| Crystal | Symmetry | Theory | Formation energy [eV/atom] |
|---|---|---|---|
| scheelite ZrGeO4 | - | r2SCANh | -2.83 |
| tetragonal CoTl2F5 | P4/mmm, no. 123 | DFT-r2SCAN | -2.06 |